Simulation summary

| Compound | Method | Remark | Result |
|---|---|---|---|
| gas-phase reaction TaO(OH)3 → TaO(OH)2 + OH | ωB97M(2)//PBE0-D3(BJ) | not checked against measurements | bond dissociation enthalpy (BDE) at 298 K 528.9 kJ/mol |
| gas-phase reaction PCl2(NHtBu) → PCl2 + NHtBu | r²SCAN-D4//PBE0-D3(BJ) | not checked against measurements | bond dissociation enthalpy (BDE) at 298 K 296.2 kJ/mol |
| gas-phase reaction TiCpCl3 → TiCpCl2 + Cl | CCSD(T)//PBE0-D3(BJ) | - | bond dissociation enthalpy (BDE) at 298 K 354.3 kJ/mol |
| gas-phase reaction TeCl(OiPr) → TeCl + OiPr | PBE0-D3(BJ) | not checked against measurements; spin-orbit coupling is treated only roughly | bond dissociation enthalpy (BDE) at 298 K 215.1 kJ/mol; ΔS_rxn at 298 K and 1 bar 160 J/(mol K) |